DFT results

PBE+D3(BJ) run on antimony(III) telluride (Sb₂Te₃) [Pnma], biaxial ε_∥ = +3%, (100) plane (remark: doubtful) finished: directionally averaged hole effective mass (harmonic mean) = 0.270 m₀; vs measured: unstrained Sb2Te3 (trigonal, R-3m): hole mass 0.34 m_e (density-of-states)
PBE run on CdZn4S5 [R3m], +2.4% biaxial strain in the (10-10) plane finished: directionally averaged hole effective mass (harmonic mean) = 0.561 m₀, energy relative to the unstrained structure = 8.856 meV per atom, direction-averaged in-plane stress σ_ip (positive for tension) = 2.745 GPa
r2SCAN run on alpha-Zr₂N₂S finished: directionally averaged hole effective mass (harmonic mean) = 0.456 m₀
r²SCAN+D3(BJ)-ATM run on La2GeSiO7 [Cm], on the lattice of In2GeSiO7 (remark: doubtful) finished: directionally averaged hole effective mass (harmonic mean) = 2.450 m₀
LDA run on InGaSe₂ [P6̄m2] finished: directionally averaged hole effective mass (harmonic mean) = 0.138 m₀
PBEsol run on SnGeSSe [Pm], +2% (001) biaxial strain, out-of-plane dimension fixed finished: directionally averaged hole effective mass (harmonic mean) = 0.476 m₀
PBE+D3(BJ) run on Mg₂Zn₂TeSe₃ [Fmm2], biaxial ε_∥ = -1.5%, (001) plane finished: directionally averaged hole effective mass (harmonic mean) = 0.363 m₀
LDA run on CaCH2O3Cl [C2/m], +2% biaxial strain in the (001) plane finished: directionally averaged hole effective mass (harmonic mean) = 3.073 m₀
PBEsol run on KZnLaH₆ [P3m1] finished: directionally averaged hole effective mass (harmonic mean) = 0.505 m₀
r²SCAN+rVV10 run on Pb₂OF₂ [C2/m] finished: directionally averaged hole effective mass (harmonic mean) = 0.770 m₀
mBJ run on TiSi₂GeO₈ [P1̄], in the SnSi₂GeO₈ lattice finished: directionally averaged hole effective mass (harmonic mean) = 1.795 m₀
LDA run on AlB₄P₅ [Fmm2] (remark: doubtful: the gap is so narrow that the bands may be inverted) finished: directionally averaged hole effective mass (harmonic mean) = 0.544 m₀
PBEsol run on barium nitridoborate (Ba₃B₂N₄) [P2₁2₁2₁], biaxial ε_∥ = +0.8%, (001) plane (remark: doubtful) finished: directionally averaged hole effective mass (harmonic mean) = 4.195 m₀
r2SCAN run on zinc selenide (ZnSe), biaxial ε_∥ = +2.4%, (001) plane finished: directionally averaged hole effective mass (harmonic mean) = 0.286 m₀, energy relative to the unstrained structure = 5.784 meV per atom, direction-averaged in-plane stress σ_ip (positive for tension) = 1.831 GPa; vs measured: unstrained ZnSe (F-43m): hole mass 0.6 m_e (density-of-states)
LAK run on CsRbSn₂Br₆ [P4/mmm] finished: directionally averaged hole effective mass (harmonic mean) = 0.098 m₀
LDA run on WMoTe₄ [P3̄m1], biaxial ε_∥ = +0.8%, (0001) plane finished: directionally averaged hole effective mass (harmonic mean) = 1.455 m₀